Simulation summary

| crystal | symmetry | system | functional | remark | result |
|---|---|---|---|---|---|
| isolated H2S molecule on unsupported graphene with a V6 pore (one hexagon removed) lined by 6 N atoms in place of C | - | - | transition-state theory on rev-vdW-DF2 on r²SCAN+rVV10 geometries | not checked against measurements; assumes that the spin changes freely; the molecule can also react with the sheet; rough, by a factor of ten or more; no tunnelling | per-pore rate of crossing the membrane barrier as log₁₀(r/s⁻¹), from the free gas at 25 °C and 1 bar -7.9; per-pore rate of crossing the membrane barrier as log₁₀(r/s⁻¹), from the free gas at 400 °C and 1 bar -0.7 |
| RhF on AlF/Rh(111) at a precoverage of 9.9 AlF/nm² | - | A = 1.01 nm² | rev-vdW-DF2 | the layer rearranges into a higher form than its reference, and a lower one may exist; an adsorbed state may be short-lived | adsorbate net charge from Bader charge analysis -1.71 e; work function change upon adsorption, ΔΦ 0.73 eV; highest-frequency harmonic mode of the adsorbate 515 cm⁻¹ |
| an interstitial H2 molecule in amorphous In-Zn oxide (In:Zn = 1:5) | - | - | DFT-r2SCAN | a learned potential made the glass; not checked against measurements | standard deviation σ over sites neighbouring voids of the smallest single-jump energy barrier for H2 to form a metal–hydrogen bond and an OH group in the 0 charge state 0.17 eV; standard deviation of the lowest single-hop H2 migration barrier over void-adjacent sites in charge state 0 0.14 eV |
| the gas-phase reaction ZnCl2(OMe2) → ZnCl2 + Me2O | - | - | a collision-limit estimate on PBE0-D3(BJ) | not checked against measurements | upper-limit estimate of log10(k∞ / s⁻¹) at T = 200 °C 9.6; upper-limit estimate of log10(k∞ / s⁻¹) at T = 300 °C 10.9; upper-limit estimate of log10(k∞ / s⁻¹) at T = 400 °C 11.8 |
| gaseous TaCl2 | - | name: tantalum dichloride | binary-encounter-Bethe (BEB) theory on Hartree-Fock orbitals with an ωB97M-V threshold | not checked against measurements; Hartree-Fock's electronic state may differ from DFT's; a ground state's spin is unsure | peak value of the total electron ionisation cross-section Q_ion 11.8 Å²; electron energy at the peak of the ionisation cross section 65 eV |
| structurally amorphous Re2Al | - | melt-and-quench structure, atoms held fixed | r²SCAN + Kubo-Greenwood on PBEsol geometries | this method missed its lab check on glasses; not fully relaxed; a learned potential made the glass | zero-temperature resistivity 168 micro-ohm cm |
| decomposition of adsorbed Ru(acac)(CO) to adsorbed Ru(CO) and adsorbed acetylacetonate on the (0001) surface of ruthenium | - | acac: acetylacetonate | harmonic transition-state theory on r²SCAN+rVV10//rev-vdW-DF2 | the same calculation in rev-vdW-DF2 missed its lab check on barriers; DFT didn't follow the whole path | log10 of the forward rate coefficient in s⁻¹ at 200 °C 5.7; log10 of the forward rate coefficient in s⁻¹ at 300 °C 6.6; log10 of the forward rate coefficient in s⁻¹ at 400 °C 7.3; log10 of the reverse reaction rate per site in s⁻¹ at unit coverages and 300 °C 8.5 |
| GaN(0001) with a 3:4 ratio of adsorbed Cl to top-layer Ga | - | - | r²SCAN ΔSCF on r²SCAN+rVV10 geometries | its lab check passed, but had no case like this; the slab has an unscreened polarization field; its calibration, in a metal, may not carry over | BE(Ga 2p3/2) relative to E_vac for interior atoms ~6 Å beneath the surface (single-line experimental calibration) 1123.50 eV |
| N2 adsorbed on δ-Ni2Si(100) (b < a < c setting) with Ni termination | - | - | detailed balance with unit sticking on r²SCAN+rVV10//rev-vdW-DF2 | the same calculation in rev-vdW-DF2 missed its lab check on binding energies | desorption rate constant at 200 °C, log10(k/s⁻¹) 4.8; desorption rate constant at 300 °C, log10(k/s⁻¹) 6.6; desorption rate constant at 400 °C, log10(k/s⁻¹) 7.8 |
| the reaction 2 PtCl2(CO)2(g) + 2 SiH2I2(g) → Pt2Si(s) + SiCl4(g) + 4 CO(g) + 2 H2(g) + 2 I2(g) | - | - | ωB97M-V with measured sublimation enthalpies and rev-vdW-DF2's formation energy of the solid | this method missed its lab check | enthalpy of reaction at 298 K -2.67 eV |
| gas-phase DEA channel HfCl4(NH3) + e⁻ → HfCl4⁻ + NH3 | - | - | CCSD(T)//ωB97X-D3(BJ) | not checked against measurements | thermochemical onset at 0 K -0.16 eV |
| Ge(100)-p(2×2) (bare surface, buckled dimers) | - | reaction SiCl4 → SiCl3* + Cl*, supercell area 1.28 nm², p_gas = 10 Pa | transition-state theory on HSE06-D3(BJ)//r²SCAN+rVV10 | r2SCAN+rVV10 missed its lab check on sticking probabilities; a lower path may exist; with estimated vibrations | Arrhenius activation energy at 250 °C, relative to the adsorbed state 0.52 eV; decadic logarithm of the rate coefficient in s⁻¹ for reaction out of the adsorbed state at 250 °C 8.0; log10(k_−1/s⁻¹) for the reverse step at 250 °C -4.6; log10 of the site-normalised forward rate (s⁻¹) at 250 °C, reverse step neglected 1.7 |
| amorphous In-Ga-Zn oxide (In:Ga:Zn = 3:1:1) | - | O atom (bonded to 1 In, 2 Ga and 1 Zn; 3.29 Å from the defect) at interstitial H (charge +1; as a hydroxyl; nearest metals In at 2.5 Å, Ga at 2.6 Å, In at 2.7 Å, In at 2.7 Å and In at 2.8 Å) | HSE06 on r²SCAN geometries | such values missed their lab check; a learned potential made the glass; the sign means little, as η is near 1 | C_Q (e²qQ/h) of ¹⁷O 1.67 MHz |
| reaction of adsorbed Ti(NH2)Cl3 to give adsorbed Ti(HCl)(NH)Cl2 on a slab of TiN(100) terminated by N/Ti | - | - | harmonic transition-state theory on rev-vdW-DF2 | this method missed its lab check on barriers | log10 of the forward rate coefficient in s⁻¹ at 200 °C -12.7; log10 of the forward rate coefficient in s⁻¹ at 300 °C -7.8; log10 of the forward rate coefficient in s⁻¹ at 400 °C -4.3; log₁₀ of the backward rate constant kb (s⁻¹) at 300 °C 11.1 |
| H⁺ attached to O at the 180° (010) DW in polar o-phase ZrO2 (Pca2_1) | - | locally Pbca, tetragonal mode reversed, no shift of the polar layers, q = +1, 3-coordinate O site, defect at (0.25, 0.75, 0.25) in the nonpolar parent cell, 54 Å² of wall per defect | HSE06 on r²SCAN+rVV10 geometries | not checked against measurements; uncorrected for its images' field, which can attract the wall | binding energy of the defect to the domain wall, positive for attraction 0.021 eV; absolute value of the defect energy difference between the two domains 0.001 eV |
| α-Al2O3 | - | C at the Al position (C_Al), energetically preferred configuration in each charge state | DFT-HSE06 | the supercell may bias an open shell's anisotropy; not checked against measurements | ε(+1/0) − E_VBM at ΔV/V = -1.5% (hydrostatic) 4.682 eV; ε(+1/0) − E_VBM at ΔV/V = +1.5% (hydrostatic) 4.802 eV; (+1/0) charge transition level above the VBM at -2% biaxial strain in the (001) plane 4.482 eV; Fermi level above EV at which the stable charge state changes between +1 and 0, at -1% strain under uniaxial stress along [100] 4.695 eV; Fermi level above EV at which the stable charge state changes between +1 and 0, at +1% strain under uniaxial stress along [100] 4.750 eV |
| stack of MoSe2, MoSe2 and WSe2 (bottom to top) in AbA CaC BcB stacking | - | stacking order: bottom → top, anions: uppercase, in-plane lattices: strained to match | r²SCAN+rVV10 | not checked against measurements | interlayer electron transfer from layer 1 up to layer 2 -1.57 ×10¹² cm⁻²; interlayer electron transfer from layer 2 up to layer 3 -2.45 ×10¹² cm⁻² |
| bare wurtzite ZnO(10-10) | - | ordered monolayer of the thiol C10H5F17S (R-SH → RS* + H*, R = 1H,1H,2H,2H-perfluorodecyl, H* on a surface anion), molecules packed at 2.98 per nm², 1 to a cell | optB88-vdW on rev-vdW-DF2 geometries | not checked against measurements | grafting energy per molecule from the vapour onto the ungrafted surface (favourable when negative) -3.10 eV |
| GeH3 + H2O abstraction channel of the gas-phase GeH4 + OH reaction | - | - | ωB97X-D3(BJ) | - | 298 K reaction entropy at 1 bar 17.7 J/(mol K); zero-point energy correction to the reaction enthalpy 8.1 kJ mol⁻¹ |
| orthorhombic YNiIn2 | Cmcm, no. 63 | crystal structure from r2SCAN, cell edges a, c, b in order of increasing length | PBEsol + Boltzmann transport with a constant mean free path | the same calculation in r2SCAN missed its lab check | apparent carrier conc. n_Hall at 295 K (from magnitude of avg. RH) 1.70 ×10²² cm⁻³; Hall mobility at 295 K divided by the mean free path in nm 1.92 cm²/Vs |
| isolated Ru adatom on Mo(110) with 25% Ni in the top layer | - | - | DFT-PBEsol | not checked against measurements; the added element's arrangement is assumed | lowest hopping diffusion barrier 0.817 eV; activation energy for adatom exchange with a surface atom 0.951 eV |
| a free-standing (001) film of 10 cation layers cut from rutile (P42/mnm) TiO2 | - | 2×2 cell, with 4 × (O replaced by NH) on each face per 84 Å² cell | r²SCAN+rVV10 | not checked against measurements | mean cation–O bond length for 3-coordinate O at the surface 2.01 Å; mean Bader charge of 3-coordinate oxygen at the surface -1.23 e |
| hexagonal LuRe2 | P6_3/mmc, no. 194 | relaxed using the r2SCAN functional | PBEsol + Boltzmann transport with a constant mean free path | the same calculation in r2SCAN missed its lab check; the mean Hall coefficient's sign depends on the scattering that is assumed | ordinary low-field Hall coefficient RH for B ∥ a at 295 K (negative for electrons) -1.63 ×10⁻¹⁰ m³/C; ordinary Hall resistivity per unit field ρH/B at 295 K for weak B along c (negative for electron-like conduction) 0.898 ×10⁻¹⁰ m³/C; orientation-averaged normal Hall coefficient at 295 K (low field, negative for n-type conduction) -0.788 ×10⁻¹⁰ m³/C |
| the third intermediate in the aqueous cleavage of the Si-O bond of SiF3-OSi(CH3)3 (a cluster model of a silylated oxide or low-k film) by F⁻ | - | 3 further explicit waters, etchant at 1 mol/L, associative path; at this point: adduct | B3LYP-D4/C-PCM | - | Si–O_LG distance (LG: leaving group) 1.941 Å |